Relaxed structures from a DFT study of a Ga vacancy near the interface of SiO2 on GaN(1-100)

They can include metastable forms and reference structures, such as a clean host or a free molecule. Learned potentials proposed many of the starting structures, and made any amorphous part.

A periodic cell (Ga159H8N160O140Si70, net moment 3 μB), relaxed in HSE06:
537
Lattice="12.7344 10.3688 0 -12.7344 10.3688 0 -0.7418 0.9081 25.2844" pbc="T T T"
N -1.84 4.7 0.422
N -1.856 15.077 0.397
Ga -1.9 13.108 0.55
Ga -1.827 2.728 0.6
N 4.572 4.836 0.632
Ga 1.398 8.03 0.601
N -1.893 9.877 0.637
N 10.852 9.894 0.65
N -11.271 10.041 0.607
N 1.474 10.02 0.598
N 1.412 15.127 0.648
N 4.577 15.206 0.634
Ga 1.4 18.425 0.604
Ga 1.403 2.794 0.694
N -5.02 4.609 0.702
N 1.395 4.746 0.676
Ga -1.808 7.925 0.653
Ga -4.995 8.017 0.704
Ga 7.735 8.019 0.701
Ga 1.463 13.185 0.658
N -5.021 14.981 0.697
Ga -1.809 18.312 0.651
Ga -8.178 8.061 0.808
Ga 4.551 8.053 0.808
N -8.114 10.014 0.833
N 4.624 10.01 0.832
Ga -8.144 13.248 0.808
Ga 4.612 13.248 0.801
N -5.04 9.986 0.908
N 7.699 9.988 0.91
Ga -5.012 13.065 0.946
Ga 7.738 13.065 0.945
N -0.223 12.479 1.285
Ga -0.257 15.8 1.393
Ga -0.214 0.238 1.505
Ga -3.395 5.36 1.549
Ga -0.252 5.422 1.476
Ga -0.218 10.556 1.491
Ga -3.402 15.738 1.549
N -0.223 2.187 1.58
Ga 2.968 5.474 1.6
N -3.392 7.306 1.631
N -0.185 7.375 1.587
Ga 2.975 15.864 1.594
N -3.392 17.686 1.627
N -0.184 17.752 1.577
Ga -6.559 5.428 1.656
Ga 6.168 5.425 1.653
N -6.575 7.369 1.692
N 2.921 7.414 1.675
N 6.159 7.369 1.689
Ga -3.387 10.58 1.724
Ga 2.987 10.642 1.693
Ga 9.348 10.581 1.727
Ga -9.747 10.654 1.697
N -3.337 12.527 1.717
N 9.406 12.524 1.728
N -9.755 12.603 1.689
N 2.992 12.601 1.68
N 2.921 17.799 1.676
Ga -6.587 10.637 1.842
Ga 6.148 10.634 1.841
N -6.628 12.576 1.835
N 6.118 12.574 1.837
N -0.226 15.398 3.32
Ga -0.223 2.822 3.42
N -3.385 4.771 3.42
N -0.229 4.784 3.352
N 2.971 4.809 3.439
Ga -0.206 8.001 3.425
N -0.208 9.97 3.363
N -3.391 15.146 3.413
N 2.98 15.187 3.431
Ga -0.203 18.365 3.427
N -0.205 20.333 3.378
Ga -3.359 2.82 3.524
Ga 2.967 2.853 3.509
Ga -9.786 8.032 3.506
Ga -6.569 8.004 3.529
Ga -3.379 7.976 3.469
Ga 2.943 8.015 3.503
Ga 6.158 7.996 3.528
Ga 9.348 7.97 3.469
N -3.374 9.927 3.52
N 9.352 9.929 3.527
N -9.765 9.986 3.503
N 2.967 9.972 3.497
Ga -3.309 13.188 3.523
Ga 2.994 13.244 3.481
N -6.584 15.171 3.492
N 6.158 15.17 3.495
N 6.148 9.948 3.613
N -6.58 9.952 3.614
Ga -6.581 13.22 3.611
Ga 6.16 13.222 3.61
Ga -1.788 5.417 4.349
Ga 1.351 5.426 4.343
N -1.771 2.176 4.413
N 1.356 2.204 4.382
Ga -4.96 5.424 4.393
Ga 4.548 5.439 4.404
N -8.19 7.39 4.427
N -4.967 7.366 4.422
N -1.775 7.364 4.389
N 1.354 7.379 4.414
N 4.54 7.385 4.427
N 7.762 7.364 4.422
Ga -11.381 10.616 4.374
Ga -4.95 10.608 4.45
Ga -1.762 10.641 4.378
Ga 1.337 10.578 4.366
Ga 10.964 10.587 4.383
N -4.959 12.564 4.438
N 7.779 12.554 4.45
Ga -4.968 15.784 4.39
Ga -1.819 15.776 4.366
Ga 1.384 15.801 4.361
Ga 4.56 15.816 4.405
N -1.782 17.74 4.394
N 1.365 17.755 4.419
Ga -8.188 10.619 4.461
Ga 4.536 10.613 4.458
Ga 7.77 10.593 4.456
N -1.829 12.53 4.468
N 1.55 12.495 4.508
N -8.198 12.573 4.459
N 4.545 12.572 4.457
Ga -1.793 2.827 6.238
Ga 1.364 2.834 6.22
N -4.971 4.784 6.233
N -1.797 4.782 6.2
N 1.364 4.79 6.194
N 4.56 4.795 6.24
Ga -1.777 8.011 6.232
N -11.365 9.976 6.216
N -1.777 9.956 6.222
N 1.364 9.961 6.217
N 10.952 9.963 6.226
Ga -1.787 13.193 6.222
N -4.971 15.154 6.232
N -1.797 15.159 6.209
N 1.363 15.166 6.201
N 4.559 15.165 6.24
Ga -1.78 18.377 6.238
Ga -8.184 8.02 6.269
Ga -4.971 8.014 6.258
Ga 1.369 8.009 6.256
Ga 4.545 8.016 6.269
Ga 7.758 8.006 6.26
N -8.186 9.97 6.276
N -4.969 9.965 6.273
N 4.542 9.969 6.274
N 7.758 9.96 6.278
Ga -8.178 13.209 6.275
Ga -4.955 13.194 6.264
Ga 1.347 13.22 6.272
Ga 4.55 13.21 6.277
Ga 7.768 13.199 6.273
Ga 1.373 18.391 6.257
Ga -0.218 5.423 7.148
Ga 2.952 5.429 7.139
N -9.783 12.565 7.147
Ga 2.956 15.804 7.146
N -0.214 2.191 7.156
Ga -3.376 5.421 7.154
N -6.583 7.378 7.166
N -3.367 7.371 7.155
N -0.2 7.372 7.205
N 2.953 7.382 7.203
N 6.147 7.377 7.167
Ga -9.783 10.611 7.163
Ga -6.576 10.609 7.159
Ga -3.361 10.612 7.152
Ga -0.21 10.603 7.158
Ga 2.942 10.607 7.162
Ga 6.149 10.605 7.161
Ga 9.363 10.603 7.158
N -6.568 12.566 7.162
N -3.38 12.565 7.202
N -0.219 12.56 7.177
N 2.955 12.565 7.163
N 6.162 12.564 7.163
N 9.357 12.559 7.183
Ga -6.567 15.793 7.151
Ga -3.379 15.786 7.159
Ga -0.223 15.801 7.152
Ga 6.168 15.797 7.152
N -3.37 17.741 7.159
N -0.198 17.752 7.205
N 2.955 17.755 7.203
Ga -0.206 20.973 7.159
Ga -0.223 2.834 8.981
N -3.38 4.783 8.996
N -0.221 4.79 8.991
N 2.954 4.793 8.972
Ga -6.589 8.016 9.004
Ga -3.362 8.017 8.984
Ga 6.143 8.014 9.005
N -9.778 9.97 8.991
N -6.587 9.966 8.982
N -3.379 9.971 8.987
N -0.204 9.963 8.993
N 2.954 9.969 8.991
N 6.144 9.964 8.983
N 9.354 9.97 8.989
Ga -9.773 13.204 8.969
Ga -6.566 13.207 8.991
Ga -3.393 13.202 9.028
Ga -0.229 13.204 8.994
Ga 2.962 13.205 8.983
Ga 6.166 13.208 8.992
Ga 9.344 13.201 9.02
N -6.564 15.162 8.992
N -3.381 15.155 9.003
N -0.22 15.163 8.994
N 2.955 15.164 8.975
N 6.171 15.161 8.991
Ga -3.364 18.383 8.988
N -0.204 20.334 8.991
Ga -0.181 8.015 9.056
Ga 2.955 8.023 9.058
Ga -0.18 18.386 9.059
Ga 2.958 18.394 9.06
N -1.8 2.199 9.939
N 1.37 2.177 9.86
Ga -4.964 5.406 9.934
Ga -1.805 5.412 9.95
Ga 4.558 5.438 9.874
Ga 1.37 5.453 9.907
N -4.968 7.358 9.858
N 7.764 7.359 9.86
Ga -11.354 10.581 9.935
Ga -8.181 10.593 9.905
Ga -4.993 10.624 9.871
Ga -1.789 10.608 9.909
Ga 1.377 10.58 9.937
Ga 4.55 10.591 9.906
Ga 7.737 10.622 9.872
Ga 10.946 10.608 9.908
N 1.369 12.547 9.868
N -8.168 12.554 9.865
N 4.569 12.553 9.87
N 7.741 12.579 9.949
Ga -4.967 15.774 9.937
Ga 1.37 15.823 9.91
Ga 4.56 15.809 9.876
N -8.182 7.39 9.978
N -1.781 7.365 9.95
N 4.55 7.389 9.979
N -4.997 12.58 9.958
N -1.803 12.569 9.951
Ga -1.805 15.781 9.954
N -1.781 17.736 9.951
N 1.4 7.398 10.079
N 1.402 17.768 10.079
Ga 1.376 2.87 11.636
Ga -4.96 8.034 11.642
Ga 7.772 8.034 11.643
Ga 1.376 13.239 11.643
N 1.361 4.833 11.716
N 4.561 4.801 11.677
N -8.202 9.958 11.724
N -5.012 9.978 11.669
N -1.786 9.952 11.724
N 4.532 9.957 11.725
N 7.721 9.979 11.67
N 10.949 9.953 11.723
Ga -8.18 13.213 11.664
Ga 4.555 13.213 11.669
N 1.362 15.202 11.719
N 4.562 15.17 11.677
Ga -1.793 2.848 11.775
N -4.947 4.775 11.794
N -1.829 4.795 11.802
Ga -8.157 8.024 11.843
Ga -1.777 8.004 11.771
Ga 4.575 8.022 11.844
N -11.349 9.931 11.758
N 1.385 9.931 11.76
Ga -5.022 13.201 11.816
Ga -1.795 13.216 11.784
Ga 7.714 13.201 11.811
N -4.947 15.144 11.799
N -1.828 15.165 11.806
Ga -1.777 18.374 11.772
Ga 1.41 8.012 12.013
Ga 1.412 18.381 12.014
N -9.785 12.595 12.515
N 2.951 12.595 12.519
N -0.164 2.146 12.61
N -6.483 7.331 12.605
N 6.25 7.332 12.606
N -3.414 7.421 12.645
Ga -3.409 10.581 12.589
Ga 9.325 10.581 12.588
N -3.398 12.514 12.643
N -0.164 12.515 12.617
N 9.338 12.514 12.636
Ga 6.148 15.744 12.649
N -3.414 17.791 12.646
Ga -0.214 5.368 12.747
Ga 2.984 5.409 12.652
Ga -6.599 10.544 12.661
Ga -0.203 10.545 12.692
Ga 6.134 10.544 12.662
Ga -9.773 10.615 12.713
Ga 2.961 10.613 12.715
N -6.645 12.507 12.724
N 6.094 12.507 12.723
Ga -6.589 15.743 12.651
Ga 2.985 15.777 12.654
Ga -0.202 20.914 12.689
Ga -3.393 5.44 12.809
Ga -0.213 15.737 12.75
Ga -3.393 15.811 12.81
N -0.242 7.322 12.905
N -0.242 17.692 12.905
N 3.103 7.367 13.102
N 3.103 17.735 13.101
H -3.371 12.781 13.627
H 9.367 12.785 13.618
Si 0.038 2.76 14.239
O -0.188 4.339 14.246
O 2.881 4.444 14.151
Si -6.36 7.964 14.249
Si -3.518 8.179 14.25
O -6.639 9.532 14.18
O 6.097 9.533 14.182
O -3.574 9.771 14.183
O 9.16 9.774 14.183
H -9.848 10.279 14.195
H 2.887 10.28 14.198
Si 0.041 13.131 14.245
Si -9.842 13.229 14.157
Si 2.896 13.228 14.161
O -0.18 14.71 14.25
O -6.752 14.772 14.177
O 2.887 14.812 14.152
O 5.988 14.773 14.175
Si -3.517 18.55 14.25
Si 6.374 7.965 14.25
O -0.229 9.612 14.264
Si -6.983 13.204 14.327
Si 5.757 13.205 14.326
O -0.227 19.983 14.262
Si -0.587 8.076 14.51
Si -0.586 18.447 14.508
O -3.283 5.042 14.589
O -3.271 15.416 14.589
O 1.507 2.298 14.776
O -8.467 12.719 14.815
O 1.51 12.668 14.781
O 4.274 12.719 14.816
O -7.522 7.076 14.938
O 5.213 7.076 14.939
Si 3.638 7.481 14.881
O -4.905 7.601 14.884
O 7.83 7.602 14.884
O -2.131 7.754 14.932
Si 3.637 17.848 14.88
O -2.13 18.127 14.932
O -1.082 1.929 15.05
O -1.082 12.307 15.058
O -6.077 12.525 15.443
O 6.667 12.529 15.44
O -9.043 8.912 15.678
O 3.695 8.914 15.679
O 2.852 6.45 15.838
O 0.158 7.388 15.756
O 2.852 16.817 15.837
O 0.159 17.759 15.755
Si -3.383 4.719 16.158
Si -3.381 15.095 16.158
O -4.844 4.149 16.514
O -4.84 14.515 16.498
Si -1.374 2.302 16.589
O -2.363 3.543 16.584
Si -1.369 12.685 16.598
O -2.353 13.93 16.598
Si -5.47 13.086 16.824
Si 7.259 13.087 16.829
O -4.488 11.87 17.145
O 8.235 11.867 17.159
O 0.02 2.729 17.266
O -3.122 5.876 17.253
Si -8.838 9.16 17.283
Si 3.898 9.163 17.284
O 0.031 13.107 17.267
O -3.14 16.258 17.251
Si 0.096 7.589 17.375
O -1.96 11.423 17.407
O 10.766 11.409 17.396
Si 0.095 17.956 17.373
Si 2.786 6.417 17.468
Si 2.783 16.784 17.467
O 0.4 9.163 17.582
O -9.942 10.289 17.644
O 2.794 10.293 17.643
O 0.398 19.53 17.584
O 1.246 6.589 17.925
O 1.243 16.956 17.924
O -9.106 7.705 17.958
O 3.629 7.709 17.959
O -7.453 9.627 18.002
O 5.282 9.629 18.008
O -6.432 13.347 18.076
O 6.284 13.342 18.072
O 3.411 15.465 18.149
O 3.419 5.101 18.15
O -1.251 7.289 18.188
Si -3.373 11.461 18.193
Si 9.361 11.463 18.196
O -1.255 17.655 18.183
Si -11.293 9.987 18.481
Si 1.442 9.991 18.479
Si -2.617 6.548 18.624
Si -2.623 16.922 18.621
Si 0.435 2.507 18.808
O -3.703 10.035 18.788
O 9.032 10.044 18.808
Si 0.433 12.879 18.811
O 1.653 3.463 19.106
O -3.794 7.525 19.131
O -11.918 11.337 19.056
O 0.816 11.34 19.055
O 1.645 13.836 19.13
O -3.792 17.903 19.14
Si 3.104 4.036 19.337
O -3.32 12.609 19.333
O 9.431 12.62 19.324
Si 3.1 14.409 19.345
O -8.576 13.197 19.39
O 4.151 13.199 19.402
Si -6.994 12.943 19.523
Si 5.734 12.944 19.526
Si -7.105 9.86 19.595
Si 5.627 9.86 19.602
O 1.845 9.015 19.675
O 1.845 19.381 19.678
O -0.769 2.941 19.77
Si -4.18 8.915 19.829
Si 8.555 8.921 19.843
O -6.691 11.4 19.828
O 6.035 11.401 19.837
O -0.783 13.308 19.76
O -2.304 5.617 19.937
O -2.309 15.985 19.928
O -5.793 8.998 20.038
O 6.942 9.002 20.048
Si -2.128 2.403 20.428
Si -2.136 12.769 20.427
O -8.42 9.583 20.52
O 4.313 9.575 20.525
O -6.345 13.79 20.747
O 6.393 13.796 20.742
O 3.116 4.695 20.802
Si -9.812 8.795 20.84
Si 2.919 8.786 20.836
O 3.118 15.078 20.804
O 3.323 7.247 20.919
O 3.331 17.628 20.933
O -1.837 11.29 20.965
O 10.895 11.291 20.965
O -4.568 5.333 21.162
O 5.473 5.819 21.231
O -3.31 9.111 21.197
O 9.424 9.114 21.214
O -4.575 15.702 21.153
O 5.48 16.193 21.23
Si -2.968 5.088 21.325
Si -2.976 15.458 21.315
O -2.636 3.508 21.481
Si 3.876 5.894 21.529
O -2.64 13.88 21.477
Si -6.046 15.159 21.545
Si 6.693 15.162 21.546
Si 3.884 16.27 21.533
O -0.678 8.991 21.773
Si -2.022 9.915 21.786
O -0.676 19.368 21.782
Si -2.021 20.291 21.796
O -10.673 9.174 22.142
O 2.057 9.155 22.14
O -2.387 5.763 22.713
O -2.4 16.144 22.701
Si 0.58 9.288 22.788
Si 0.584 19.672 22.792
O 3.477 5.798 23.107
O -12.423 10.885 23.125
O 0.314 10.871 23.122
O 3.488 16.166 23.111
O -6.026 15.051 23.169
O 6.705 15.05 23.169
O -2.219 10.415 23.303
O 10.524 10.429 23.312
O -4.54 11.024 23.826
O 8.213 11.046 23.836
O 2.639 11.244 23.847
O -7.314 11.073 23.896
O 5.432 11.071 23.896
O -10.109 11.266 23.857
O -4.476 16.991 23.943
O -4.46 6.602 23.955
Si -2.855 6.459 24.108
O -7.101 6.817 24.137
O 5.623 6.816 24.133
O 0.551 8.425 24.148
Si -2.873 16.846 24.09
O 0.558 18.809 24.153
Si -5.831 5.853 24.256
Si -3.008 11.387 24.28
Si 9.745 11.408 24.292
Si 1.109 11.645 24.262
Si -11.64 11.665 24.27
O -2.689 12.956 24.335
Si -5.839 16.227 24.253
O -2.646 2.6 24.373
O 0.786 2.857 24.374
Si 4.034 6.62 24.37
O -2.291 7.915 24.376
O 0.827 13.214 24.352
Si 4.045 16.991 24.372
O -2.295 18.294 24.375
O -9.254 8.097 24.531
O 3.475 8.098 24.527
H -5.697 8.725 24.475
H 7.031 8.734 24.471
Si -8.707 11.674 24.509
Si 4.034 11.664 24.506
O 4.071 13.257 24.548
Si -5.881 11.535 24.551
Si 6.862 11.539 24.553
O -8.662 13.266 24.551
O -5.785 13.106 24.667
O 6.946 13.11 24.667
H 0.685 5.988 24.995
H 0.721 16.37 24.967
